DFT results

According to HSE, a complex of F substituting for O and C substituting for O in beta-gallium oxide (charge 0, spin 1/2, on the O site with 3 Ga at a mean 1.91 Å and the O site with 3 Ga at a mean 1.87 Å, about C1 symmetry, nucleus: Ga with 3 O at 1.87 to 1.91 Å and 1 C at 1.89 Å, 1.89 Å from the atom with the most spin) (remark: this charge is never the stable one) has a quadrupole coupling eQVzz/h of ⁶⁹Ga of -42.3 MHz, a field-gradient asymmetry η of 0.35, a net spin on the atom (in its Voronoi cell) of 0.013 electrons, a net s spin on the atom (in its PAW sphere) of -0.009 electrons, a net p spin on the atom (in its PAW sphere) of -0.002 electrons and a net d spin on the atom (in its PAW sphere) of 0.014 electrons.
At the RPBE//rev-vdW-DF2 level, Al(N(CH3)2)Cl2 adsorbed on Al/Sc-terminated Al3Sc(111) (remark: the same calculation in rev-vdW-DF2 missed its lab check on binding energies) shows a harmonic free energy of adsorption at 10 Pa (200 °C) of 0.60 eV, a harmonic free energy of adsorption at 10 Pa (300 °C) of 0.88 eV and a harmonic free energy of adsorption at 10 Pa (400 °C) of 1.17 eV.
At the RPBE//PBE0-D3(BJ) level, the gas-phase reaction SiCl2(CH3)2 → SiCl2(CH2)(CH3) + H (remark: not checked against measurements) shows a reaction enthalpy at 298 K of 402.9 kJ/mol.
According to RPBE, the Σ39 (752)[-111] symmetric tilt grain boundary in bcc W (remark: the same calculation in r2SCAN missed its lab check) has a grain boundary energy of 2.441 J/m².
According to RPBE on rescaled r2SCAN geometries, a free-standing 0.45 nm thick (100) film of RuAl in Pm-3m (3 atomic layers, both faces Al-terminated) (remark: not checked against measurements) has an excess energy over the bulk crystal (0 K, surplus atoms referred to Al metal) of 0.342 eV/atom and an excess energy per nominal surface area (0 K, surplus atoms referred to Al metal) of 0.90 J/m².
According to transition-state theory on optB88-vdW//r2SCAN+rVV10, the reaction [C6H6N]* + HfCl4 → Cl* + [C6H6N]HfCl3 at a full inhibitor layer of aniline (bound by aniline + OH* → C6H6N* + H2O; 4.2 per nm²) on a-HfO2 with an OH site density of 6.7 sites/nm² (1.19 nm² cell, gas at 10 Pa) (remark: not checked against measurements; from a constrained structure, not a true saddle; one patch of a glass that a learned potential made; with estimated vibrations) has a log10 of the rate constant of the reaction from the adsorbed state in s⁻¹ (250 °C) of 1.4.
According to r2SCAN-D4//PBE0-D3(BJ), the gas-phase reaction AlH2(OiPr) → AlH + iPrOH (remark: not checked against measurements) has an activation enthalpy at 298 K (one step) of 279.2 kJ/mol.
According to ωB97X-D3(BJ), gaseous Hf(OH)2 (name: dihydroxohafnium) has a Hirshfeld charge on the Hf atom of 0.42 e and a Hirshfeld charge on each hydroxo ligand of -0.21 e.
According to r2SCAN on r2SCAN+rVV10 geometries, a surface In atom (bonded to 4 O, and to F of the adsorbate; 1.2 Å below the adsorbate-free surface's top heavy atom) beside intact adsorbed SiF4 on clean a-InGaZnO4 slab (coverage 0.86 per nm²) (remark: one small patch, and a learned potential made the glass) has a Bader charge of In (ground state) of 1.89 e and a Bader charge of In (with the core hole, counting its charge) of 2.34 e.
According to B3LYP-D4/C-PCM with no outer waters, aqueous [GeCl4] (tetrahedral, singlet) has a bond length from Ge to Cl of 2.143 Å.
According to PBEsol on r2SCAN geometries, Mo migration by the interstitial mechanism in TaSi2 in P6222 (remark: not checked against measurements) has a migration barrier (in all three dimensions) of 1.10 eV and a solution energy at the highest saddle (against bulk Mo) of 6.20 eV.
At the RPBE on rescaled r2SCAN geometries level, the Cu-F pair (Cu on Al's site and F off-centre on a vacant Al site) in Al in Fm-3m (108-site supercell, 4.51 Å apart, on lattice sites 4.88 Å apart, sharing 1 host neighbour, F beside 3 Al) (remark: the same calculation in r2SCAN missed its lab check on indium's pairs in Cu and Ag; takes r2SCAN's k-mesh correction, which is too large for this functional; may include binding to the vacancy beside F; may not be converged with the k-mesh) shows a binding energy (positive if they attract) of 0.075 eV.
According to r²SCAN, an O atom (bonded to 2 In and 2 Zn; 3.74 Å from the defect) at an O vacancy holding one H (charge +1; as H on metal; the missing O was bonded to 2 In, 1 Ga and 1 Zn; nearest metals In at 2.1 Å, Zn at 2.2 Å, In at 2.2 Å, Ga at 2.4 Å and In at 3.6 Å) in amorphous oxide with a metal composition of In:Ga:Zn = 10:1:1 (remark: not checked against measurements; a learned potential made the glass; without the cell's charged background, about 0.2 eV higher per unit of positive charge; with the core hole its sign may differ) has an initial-state O 1s binding-energy shift (relative to its element's mean in the defect-free film) of -0.51 eV and an initial-state O 1s binding-energy shift (relative to the same atom without the defect) of 0.03 eV.
According to r2SCAN + T-matrix and Boltzmann transport, Se on N's site in wurtzite GaN in P63mc (charge +1, no free-carrier scattering, 1e20 defects/cm³, averaged over directions) (remark: this method missed its lab check on dopants that give free carriers) has a lattice thermal conductivity at 300 K (with only the defect's mass change) of 165 W/(m K).
According to r2SCAN+rVV10, one Xe atom in phosphorus-doped oxide (PSG) with 1 P per 8 Si (Si32P4O74 cell) (at one cell's bottleneck, in a ring of 9 Si, 1 P and 10 O atoms, centred 2.3 Å from the nearest atom of the undisturbed glass, closest contact Xe to O 2.79 Å) (remark: the glass is a bond-switching model) has a length of the hop over the barrier of 5.7 Å, a largest net move of an atom of the glass in the hop over the barrier of 0.9 Å, a barrier of that single hop from its shallower side (at coarser settings) of 0.12 eV and a barrier of that single hop from its deeper side (at coarser settings) of 2.62 eV.
According to PBEsol on r2SCAN+rVV10 geometries, a free-standing ZrO2 slab (parent phase: polar orthorhombic Pca21, orientation: (011), cation layers: 8) (polar axis c, with 1 × (O replaced by N on the positive face and H⁺ added on the negative face) per 38 Å² cell) (remark: not checked against measurements; rough, as the bare film leaves this phase) has an energy change from the bare film (per pair of charges put on the faces, taking up NH3 and giving off H2O, negative if favorable) of 2.240 eV.
At the r2SCAN+rVV10 level, H adsorbed on clean Pd(111), coverage 15.3 nm⁻² (0.79 nm² cell) (remark: its electronic state is in doubt; r2SCAN+rVV10's magnetism here may be an artefact) shows a mean Bader charge (added H bonded to 3 Pd, in an fcc hollow) of -0.09 e and a mean H-Pd bond length (added H bonded to 3 Pd, in an fcc hollow) of 1.792 Å.
According to r2SCAN-D4/SMD//B3LYP-D4, the cleavage of the Si–N bond of the silicon nitride cluster model Si(NH2)2F-NHSiH3 by HF in aqueous solution (1 further explicit water, etchant at 1 mol/L, associative path) (remark: this method missed its lab check) has a Gibbs energy of the reactant complex relative to the separated reactants (25 °C) of 9.8 kJ/mol, a Gibbs energy of the first transition state relative to the separated reactants (Si-F forms, 25 °C) of 25.1 kJ/mol, a Gibbs energy of the first intermediate relative to the separated reactants (adduct, 25 °C) of -61.0 kJ/mol, a Gibbs energy of the second transition state relative to the separated reactants (2 H transfers, 25 °C) of 9.3 kJ/mol, a Gibbs energy of the second intermediate relative to the separated reactants (adduct, 25 °C) of -23.3 kJ/mol and a Gibbs energy of the third transition state relative to the separated reactants (Si-N breaks, 25 °C) of -20.8 kJ/mol.
According to a collision-limit estimate on r2SCAN-D4//PBE0-D3(BJ), the gas-phase reaction Zn(dmae)2 → Zn(dmae) + dmae (dmae: 2-dimethylaminoethoxo) (remark: not checked against measurements) has a log10 of an upper bound on the high-pressure rate constant in s⁻¹ (200 °C) of -19.3, a log10 of an upper bound on the high-pressure rate constant in s⁻¹ (300 °C) of -12.1 and a log10 of an upper bound on the high-pressure rate constant in s⁻¹ (400 °C) of -7.1.
According to dielectric-dependent r2SCAN hybrid on r2SCAN geometries, As on Si's site at the Frank partial of interstitial type in Si in Fd-3m (Burgers vector 1/3⟨111⟩, line along ⟨110⟩, fault plane (111), core structure: 5/7 ring, with every atom fourfold, one defect per 15.4 Å of line) (remark: the same calculation in r2SCAN missed its lab check) has a binding energy to the dislocation (positive if they attract, charge +1) of 0.33 eV.
According to HSE06 on r2SCAN+rVV10 geometries, polar orthorhombic (Pca21) Hf0.5Zr0.5O2 with Sc on 12.5% of the cation sites and Nb on 12.5% of the cation sites (stress-free, one quasi-random Hf12Zr12Sc4Nb4O64 cell, uniform polarization reversal through the tetragonal structure) has a calculated band gap (at the transition state) of 4.78 eV.
According to HSE06-D3(BJ)//r2SCAN+rVV10, MoO2Cl2 adsorbed on a full inhibitor layer of (dimethylamino)trimethylsilane (bound by SiMe3(NMe2) → SiC3H9* + C2H6N*; 0.7 per nm²) on dried amorphous SiO2, with strained, exposed Si and 1.4 free OH per nm² (1.45 nm² cell) (remark: not checked against measurements; one patch of a glass that a learned potential made; the slab has a lower form) has a molecular adsorption energy (negative if bound) of -1.02 eV.
At the ωB97X-D3(BJ) level, gaseous Zr(SH)2⁺ (doublet, cation of: bis(sulfanyl)zirconium) shows a zero-point energy of 0.469 eV, a lowest harmonic wavenumber of 105 cm-1 and a highest harmonic wavenumber of 2666 cm-1.
According to HISS, Ca substituting for Al in sapphire (alumina) (net spin 2 μB at charge +1 and 1 μB at charge 0) (remark: this method missed its lab check) has a transition level above valence band (+1/0) of 1.05 eV and a transition level below conduction band (+1/0) of 8.39 eV.
According to B2GP-PLYP-D3(BJ)//ωB97X-D3(BJ), the gas-phase dissociative ionization e⁻ + MoCp2Br2 → MoCpBr2 + Cp⁺ + 2 e⁻ (remark: not checked against measurements) has a thermochemical threshold energy at 0 K of 11.44 eV.
According to a collision-limit estimate on ωB97M(2)//PBE0-D3(BJ), the gas-phase reaction SnCl4(py) → SnCl4 + pyridine (py: pyridine) (remark: not checked against measurements) has a log10 of an upper bound on the high-pressure rate constant in s⁻¹ (200 °C) of 10.7, a log10 of an upper bound on the high-pressure rate constant in s⁻¹ (300 °C) of 12.0 and a log10 of an upper bound on the high-pressure rate constant in s⁻¹ (400 °C) of 12.8.
According to HSE06 on r2SCAN geometries, an O atom (bonded to 2 In and 1 Zn; 2.61 Å from the defect) at interstitial H (charge +1; as a hydroxyl; nearest metals Zn at 2.7 Å, In at 2.7 Å, In at 2.9 Å, Zn at 3.0 Å and In at 3.2 Å) in a-In-Zn-O (cation ratio In:Zn = 2:1) (remark: such values missed their lab check; a learned potential made the glass) has a quadrupole coupling C_Q of ¹⁷O of 5.45 MHz.
At the PBE0-D3(BJ) level, gaseous AsCl2(OtBu) shows a As-Cl distance (centre to ligand) of 2.205 Å, a As-O distance (centre to ligand) of 1.729 Å, an intrinsic atomic orbital charge on the central As of 0.98 e and a Bader charge on the central As of 1.56 e.
At the ωB97M-V//ωB97X-D3(BJ) level, gaseous TiCl(NH3) (name: amminechlorotitanium) (remark: a ground state's spin is unsure) shows an electronic energy of the doublet relative to the quartet of 0.01 eV.
At the RPBE on rescaled rev-vdW-DF2 geometries level, outward diffusion of O at the Al/Rh-terminated RhAl(110) surface (the most weakly bound atom of an adsorbed layer of 5.3 O atoms/nm² (4 per cell), with the others left on the surface, from its most stable site 2.15 to 4.3 Å deep to that up to 2.15 Å deep) (remark: not checked against measurements) shows an overall barrier (without zero-point energy) of 0.22 eV.
According to ωB97M-V//PBE0-D3(BJ), the gas-phase reaction Mo(OiPr)6 → Mo(OH)(OiPr)5 + propene (remark: not checked against measurements) has a reaction enthalpy at 298 K of 75.0 kJ/mol, a Gibbs energy of reaction at 298 K and 1 bar of 18 kJ/mol, a Gibbs energy of reaction at 500 K and 1 bar of -23 kJ/mol and a Gibbs energy of reaction at 700 K and 1 bar of -64 kJ/mol.
At the HISS level, N on O's site in amorphous In-Zn oxide (In:Zn = 5:1) (at an O site originally bonded to In at 2.04 Å, In at 2.11 Å, In at 2.15 Å) (remark: a learned potential made the glass; not checked against measurements, and a related check on crystals missed; one site in one model) shows a reaction energy of filling the O vacancy (negative if favourable) (from ½N2, charge 0 when empty and -1 when filled, Fermi level at the conduction band minimum) of 0.61 eV and a reaction energy of filling the O vacancy (negative if favourable) (from ½N2, charge +2 when empty and -1 when filled, Fermi level at the conduction band minimum) of 0.38 eV.